formula & space group & case & method & remark & result \\
\hline
Cu & Fm-3m, cubic & Ru-F complex formed by replacing two Cu atoms with one Ru and one F, supercell with 108 lattice sites & PBEsol on rescaled r2SCAN geometries & not checked against measurements; only an order of magnitude, with no vibrational entropy & log₁₀ Keq for the pairing reaction X + Y ⇌ XY at 100 °C (dilute limit, concentrations normalized per host atom) 0.7; log₁₀ Keq for the pairing reaction X + Y ⇌ XY at 400 °C (dilute limit, concentrations normalized per host atom) 0.5 \\
gas-phase reaction La(OAc)3 → La(OAc)2 + OAc & - & - & a collision-limit estimate on r2SCAN-D4//PBE0-D3(BJ) & not checked against measurements; the functionals disagree widely & log10 of the upper limit to the high-pressure-limit rate constant (s⁻¹) at 200 °C -40.5; log10 of the upper limit to the high-pressure-limit rate constant (s⁻¹) at 300 °C -30.1; log10 of the upper limit to the high-pressure-limit rate constant (s⁻¹) at 400 °C -22.7 \\